First-principles data

- Zr₂HfN₄ (space group Cmcm), hole transport: r2SCAN + SOC (remark: The undoped crystal's own electrons and holes change the coefficient by 10 μV/K or more up to 10¹⁸ per cm³ at 300 K, up to 10¹⁹ at 600 K and up to 10²⁰ at 900 K, and the second set's often at heavier doping and lower temperature too. Those values, of which some even have their sign reversed, hang on the gap, and on giving electrons and holes the same relaxation time. r2SCAN usually makes a gap too narrow. HSE06 gives these bands a gap of 0.71 eV) thermoelectric power at 900 K and a carrier density of 1e+18 cm⁻³ -47 μV/K, thermoelectric power at 900 K and a carrier density of 1e+19 cm⁻³ 2 μV/K, thermoelectric power at 900 K and a carrier density of 1e+20 cm⁻³ 228 μV/K, thermoelectric power at 900 K and a carrier density of 1e+21 cm⁻³ 124 μV/K
- YPSe₂S₂ (space group P1̄): r2SCAN+rVV10 (remark: without LO-TO splitting) highest phonon wavenumber at q = 0 (without LO–TO splitting) 594 cm^-1